When Cu2 Ru1 Ta1 (I4/mmm) is calculated with DFT (LDA), the calculated band gap is 0.00 eV.